compound; space group; case; theory; calculated smallest direct gap [eV]
layered LiCoO2; R-3m; under biaxial strain of -2% in the (10-10) plane; WC; 0.935